Computed values

| Crystal | System | Theory | Remark | Result |
|---|---|---|---|---|
| polar orthorhombic (Pca21) ZrO2 with Ba on 6.25% of the cation sites and compensating vacancies on 3.12% of the O sites | clamped to the polar phase's (001) plane at -2% biaxial strain, in its own lowest orientation, one quasi-random Zr30Ba2O62 cell | r2SCAN+rVV10 | - | cell volume normalized per cation site 34.43 Å^3; mean in-plane stress (tensile positive) -0.9 GPa |
| Hf0.5Zr0.5O2, tetragonal, S.G. P42/nmc, cation sites 6.25% Y and 6.25% P | zero stress, one Hf14Zr14Y2P2O64 special quasirandom structure (SQS) | r2SCAN+rVV10 | the tetragonal cell is distorted, and is tetragonal only on average | cell volume normalized per cation site 33.63 Å^3 |
| vacancy-compensated ZrO2:Al (space group Pca21, 6.25 at.% Al on a cation basis, 1.56% of O sites empty, dopants filling neighboring cation planes ⊥ c in turn) | polar–spacer layer exchange pathway, uniform ferroelectric switching in a Zr30Al2O63 supercell at zero stress | r2SCAN+rVV10 | - | transition-state cell volume normalized per cation site 33.78 Å^3; calculated bandgap (at the transition state) 4.31 eV |
| NaCl-type Al0.75Sc0.25N with 2.08% Mg and 2.08% Hf substitution on the cation sublattice | zero stress, one Al34Sc12HfMgN48 special quasirandom structure (SQS) | r2SCAN+rVV10 | - | cell volume normalized per cation site 18.38 Å^3 |
| (Ca, Si)-codoped w-GaN with Ca on 16.7% and Si on 16.7% of cation sites | (0001) film under 0% biaxial strain, one quasirandom Ga32Ca8Si8N48 supercell, lowest of the unconstrained polarization-reversal paths found, 48 f.u. reversed | r2SCAN+rVV10 | - | transition-state cell volume normalized per cation site 23.77 Å^3; c/a ratio in the transition-state geometry 1.624; calculated bandgap (at the transition state) 1.76 eV |
| rock salt Zn0.67Mg0.33O with Ga on 4.17% of the cation sites and compensating vacancies on 2.08% of the cation sites | stress-free, one quasi-random Zn29Mg16Ga2O48 cell | r2SCAN+rVV10 | - | cell volume normalized per cation site 18.93 Å^3 |
| rock salt AlN with Be on 12.5% of the cation sites and Zr on 12.5% of the cation sites | stress-free, one quasi-random Al36Be6Zr6N48 cell | r2SCAN+rVV10 | - | cell volume normalized per cation site 17.65 Å^3 |
| Nd-substituted GaN in the layered hexagonal phase, kept flat, with Nd at 25% cation-site occupancy | zero stress, one Ga36Nd12N48 special quasirandom structure (SQS) | r2SCAN+rVV10 | - | cell volume normalized per cation site 26.55 Å^3; c/a ratio 1.436 |
| polar orthorhombic (Pca21) HfO2 with Y on 6.25% of the cation sites and compensating vacancies on 1.56% of the O sites | polar-phase (111) in-plane lattice, ε∥ = +2%, this phase in its lowest-energy epitaxial orientation, single quasirandom Hf30Y2O63 supercell | r2SCAN+rVV10 | - | cell volume normalized per cation site 34.24 Å^3; mean in-plane stress (tensile positive) 6.6 GPa |
| polar orthorhombic HfO2 (space group Pca2_1) with 3.12% of the cations replaced by Si and 3.12% by Ce | zero stress, one Hf30SiCeO64 special quasirandom structure (SQS) | r2SCAN+rVV10 | - | cell volume normalized per cation site 33.22 Å^3; avg. polar displacement of anions vs. ideal fluorite lattice sites 0.259 Å |
| zinc blende GaN with Li on 12.5% of the cation sites and Hf on 25% of the cation sites | stress-free, one quasi-random Ga30Hf12Li6N48 cell | r2SCAN+rVV10 | - | cell volume normalized per cation site 24.56 Å^3 |
| antipolar orthorhombic (Pbca) HfO2 with N on 1.56% of the anion sites and F on 1.56% of the anion sites | stress-free, Hf32O62NF cell | r2SCAN+rVV10 | - | cell volume normalized per cation site 32.97 Å^3 |
| polar orthorhombic Hf0.5Zr0.5O2 (space group Pca2_1) with 3.12% of the cations replaced by Y and 1.56% of the anions replaced by F | zero stress, one Zr16Hf15YO63F special quasirandom structure (SQS) | r2SCAN+rVV10 | - | cell volume normalized per cation site 33.70 Å^3; avg. polar displacement of anions vs. ideal fluorite lattice sites 0.286 Å |
| polar orthorhombic (Pca21) ZrO2 with N on 3.12% of the anion sites and compensating vacancies on 1.56% of the O sites | (001) film at +2% biaxial strain, Zr32O61N2 cell, uniform polarization reversal with oxygen crossing the cation planes, through Pbcm | r2SCAN+rVV10 | - | transition-state cell volume normalized per cation site 34.01 Å^3; calculated bandgap (at the transition state) 2.73 eV |
| layered hexagonal (held flat) ZnO with Ca on 8.33% of the cation sites | clamped to the wurtzite phase's (0001) plane at +2% biaxial strain, one quasi-random Zn44Ca4O48 cell | r2SCAN+rVV10 | - | cell volume normalized per cation site 22.64 Å^3; c/a ratio 1.408; mean in-plane stress (tensile positive) -10.4 GPa |
| polar orthorhombic ZrO2 (space group Pca2_1) with 3.12% of the cations replaced by Ba and 6.25% by Nb | zero stress, single Zr29Nb2BaO64 SQS cell, homogeneous polarization switching with polar and spacer layers interchanged | r2SCAN+rVV10 | - | transition-state cell volume normalized per cation site 34.44 Å^3; calculated bandgap (at the transition state) 3.63 eV |
| polar orthorhombic (Pca21) Hf0.5Zr0.5O2 with La on 12.5% of the cation sites and compensating vacancies on 3.12% of the O sites | (111) film at +2% biaxial strain, one quasi-random Hf14Zr14La4O62 cell, uniform polarization reversal with oxygen crossing the cation planes, through Pbcm | r2SCAN+rVV10 | the polar phase is strongly distorted; includes an atom's hop to another site | transition-state cell volume normalized per cation site 35.37 Å^3; calculated bandgap (at the transition state) 3.62 eV |
| polar orthorhombic Hf0.5Zr0.5O2 (space group Pca2_1) with 3.12% of the cations replaced by Sc and 1.56% of the anions replaced by F | zero stress, one Zr16Hf15ScO63F special quasirandom structure (SQS) | r2SCAN+rVV10 | - | cell volume normalized per cation site 33.50 Å^3; avg. polar displacement of anions vs. ideal fluorite lattice sites 0.287 Å |
| tetragonal (P42/nmc) ZrO2:Al with Al at a cation-site fraction of 12.5% and compensating V_O at an O-site fraction of 3.12% | polar-phase (111) in-plane lattice, ε∥ = -2%, this phase in its lowest-energy epitaxial orientation, single quasirandom Zr28Al4O62 supercell | r2SCAN+rVV10 | the tetragonal cell is distorted, and is tetragonal only on average | cell volume normalized per cation site 32.84 Å^3; mean in-plane stress (tensile positive) -2.4 GPa |
| polar orthorhombic (Pca21) ZrO2 with Sn on 6.25% of the cation sites | (111) film at -2% biaxial strain, one quasi-random Zr30Sn2O64 cell | r2SCAN+rVV10 | - | cell volume normalized per cation site 33.07 Å^3; avg. polar displacement of anions vs. ideal fluorite lattice sites 0.302 Å; mean in-plane stress (tensile positive) -8.3 GPa |
| zinc blende Al0.75Sc0.25N with Zn on 8.33% of the cation sites and Ti on 8.33% of the cation sites | stress-free, one quasi-random Al28Sc12Ti4Zn4N48 cell | r2SCAN+rVV10 | - | cell volume normalized per cation site 23.16 Å^3 |
| polar orthorhombic (Pca21) ZrO2 with La on 12.5% of the cation sites and compensating vacancies on 3.12% of the O sites | polar-phase (111) in-plane lattice, ε∥ = 0%, this phase in its lowest-energy epitaxial orientation, single quasirandom Zr28La4O62 supercell | r2SCAN+rVV10 | the best-oriented polar phase is strongly distorted | cell volume normalized per cation site 35.25 Å^3; mean in-plane stress (tensile positive) 0.4 GPa |
| polar orthorhombic (Pca21) Hf0.5Zr0.5O2 with Ho on 18.8% of the cation sites and compensating vacancies on 4.69% of the O sites | zero stress, one Hf13Zr13Ho6O61 special quasirandom structure (SQS) | r2SCAN+rVV10 | the polar phase is strongly distorted; a more distorted form of the stress-free polar phase is lower | cell volume normalized per cation site 34.42 Å^3; avg. polar displacement of anions vs. ideal fluorite lattice sites 0.184 Å |
| zinc blende AlN co-doped with 12.5% Li and 12.5% P on the cation sites | zero stress, one Al36Li6P6N48 special quasirandom structure (SQS) | r2SCAN+rVV10 | - | cell volume normalized per cation site 20.42 Å^3 |
| polar orthorhombic (Pca21) Hf0.5Zr0.5O2 with Na on 6.25% of the cation sites and compensating vacancies on 4.69% of the O sites | zero stress, one Hf15Zr15Na2O61 special quasirandom structure (SQS) | r2SCAN+rVV10 | - | cell volume normalized per cation site 33.64 Å^3; avg. polar displacement of anions vs. ideal fluorite lattice sites 0.224 Å |
| NaCl-type Al0.67Sc0.33N with 2.08% Ca and 2.08% Ti substitution on the cation sublattice | zero stress, one Al30Sc16TiCaN48 special quasirandom structure (SQS) | r2SCAN+rVV10 | - | cell volume normalized per cation site 18.99 Å^3 |
| ZrO2, polar orthorhombic Pca21 structure, O sublattice 3.12% vacant with no charge compensation | Zr32O62 supercell of a (111) film at -2% biaxial strain, uniform switching path through the tetragonal structure | r2SCAN+rVV10 | - | transition-state cell volume normalized per cation site 33.45 Å^3; calculated bandgap (at the transition state) 1.34 eV |
| N/F anion-codoped Pca21 Hf0.5Zr0.5O2, N on 3.12% and F on 3.12% of the anion sublattice | zero stress, one Hf16Zr16O60N2F2 special quasirandom structure (SQS) | r2SCAN+rVV10 | - | cell volume normalized per cation site 33.65 Å^3; avg. polar displacement of anions vs. ideal fluorite lattice sites 0.282 Å |
| wurtzite AlN with Hf on 2.08% of the cation sites and C on 2.08% of the anion sites | fully relaxed, one Al47HfCN47 SQS, lowest unconstrained polarization switching pathway found for 48 f.u. | r2SCAN+rVV10 | - | transition-state cell volume normalized per cation site 21.32 Å^3; c/a ratio in the transition-state geometry 1.603; calculated bandgap (at the transition state) 4.11 eV |
| t-phase HfO2 (P42/nmc) with 6.25 cation % La filled layer by layer into adjacent cation planes stacked along [010] of the polar phase and compensating vacancies at 1.56% of the O positions | relaxed lattice, Hf30La2O63 simulation cell | r2SCAN+rVV10 | the tetragonal cell is distorted, and is tetragonal only on average | cell volume normalized per cation site 33.71 Å^3 |
| zincblende ZnO with 8.33% Sc and 4.17% charge-compensating vacancies on the cation sublattice | zero stress, one Zn42Sc4O48 special quasirandom structure (SQS) | r2SCAN+rVV10 | - | cell volume normalized per cation site 23.41 Å^3 |
| tetragonal (P42/nmc) ZrO2:Nd with Nd at a cation-site fraction of 6.25% and compensating V_O at an O-site fraction of 1.56% | polar-phase (001) in-plane lattice, ε∥ = 0%, this phase in its lowest-energy epitaxial orientation, single quasirandom Zr30Nd2O63 supercell | r2SCAN+rVV10 | - | cell volume normalized per cation site 34.42 Å^3; mean in-plane stress (tensile positive) 1.4 GPa |